DFT results

When a Se vacancy with added 2 H near the interface of amorphous HfO2 on monolayer WSe2 (1.6 Å into the monolayer WSe2 from interface 1) is calculated with TASK (remark: one site in one model; the same calculation in HSE06 missed its lab check), the defect level (+2/+1) above the valence band edge of monolayer WSe2 is 0.35 eV, the defect level (+1/0) above the valence band edge of monolayer WSe2 is 0.37 eV and the defect level (0/-1) above the valence band edge of monolayer WSe2 is 1.12 eV.